First-principles data

Formula	Symmetry	Case	Theory	Remark	Result	measured
Ga2Al4AsP2Sb3	Pm	-	GGA-PBEsol	-	hole effective mass (harmonic mean over directions) 0.172 m_0; GH 35.68 GPa; polycrystalline Young's modulus (Hill) 90.24 GPa; maximum zone-centre vibrational frequency of the computational cell 407.8 cm⁻¹; energy of mixing ΔE_mix (reference states: Ga2Al4As3Sb3 and Ga2Al4P3Sb3, both in space group Pm) 2.344 meV/atom; Voigt-Reuss-Hill Poisson ratio ν_VRH 0.265	-
Pb2MoWO8	I-4	neutral vacant lead site (site 1 of 2), 24-atom cell, from the pure elements	GGA-PBEsol	-	formation energy E_f 5.20 eV	-
(111)-oriented vacancy-ordered double perovskite Rb2PtI6 surface	-	19.3 Å film	HSE06@PBE	-	valence band maximum below the vacuum level 6.04 eV	-
Zr2SiGe	Pmn21	(010) surface, 7.0 Å film	optB88-vdW	doubtful	DOS within ~0.2 eV of EF 0.491 states/eV per atom	-
(001)-oriented scheelite ZrGeO4 surface	-	5.3 Å film	r²SCAN	-	EA 3.41 eV	-
TiMoSe4	P-6m2	-	GFN1-xTB (tight binding)	doubtful: it relaxed to a cell whose proportions differ from the given one's by over 8%	theoretical band gap 0.00 eV	-
RbCl	Pm-3m	-	B3LYP	-	theoretical band gap 6.86 eV	RbCl (Fm-3m): band gap = 8.3 eV
InW3	Fm-3m	-	PET-OMat-S (machine-learned potential)	-	mean atomic volume 17.2 Å3/atom	-